Computed values

compound  system  theory  remark  result
otherwise hydrogen-terminated diamond(111)  reaction H(g) + SiH3* → SiH2* + H2(g) (abstraction by a radical) at a surface C atom, H adsorbed on a neighbouring C atom, 0.88 nm² slab cell  HSE06-D3(BJ)//r²SCAN+rVV10  not checked against measurements  adsorption energy before reaction (negative if bound) 0.01 eV; reaction energy (from the separated reactants to the separated products) -0.70 eV; reaction energy (from the separated reactants to the adsorbed products, before desorption) -0.76 eV; desorption energy of the gaseous product 0.06 eV
amorphous In-Zn oxide (In:Zn = 1:5)  O atom (bonded to 1 In and 3 Zn; 2.56 Å from the defect) at interstitial H (charge -1; as H on metal; nearest metals Zn at 1.7 Å, Zn at 1.7 Å, Zn at 2.6 Å, In at 2.6 Å and In at 3.3 Å)  LAK on r²SCAN geometries  such values missed their lab check; a learned potential made the glass; usually not the lowest form at this charge; the sign means little, as η is near 1  quadrupole coupling C_Q of ¹⁷O -3.68 MHz
hydroxylated (-111) surface of monoclinic HfO2 with 2.3 terminal OH/nm² and 2.3 bridging OH/nm²  band of the symmetric Mo-O stretch of O bonded to Hf and Mo (one mode per cell) at the reacting site after the step O-H* + MoO2Cl2 → O-MoO2Cl* + HCl, 1.3 nm² supercell  r²SCAN+rVV10  not checked against measurements; the product may have lower forms  infrared intensity (per cell, field normal to the surface) 63 km/mol
amorphous GeSe  reaction Ge-Se + H2 → Ge-H + H-Se of one molecule with one Ge-Se bond, at one 2.38 Å bond picked as typical, with the attacked Ge bonded to 2 Se and 2 Ge, and the leaving Se to 2 Ge at an angle of 105° to the bond  r²SCAN+rVV10  a learned potential made the glass; other bonds change too; rough, as the saddle's unstable mode wasn't resolved  zero-point correction to the transition-state energy (relative to the free gas and the empty glass) 0.09 eV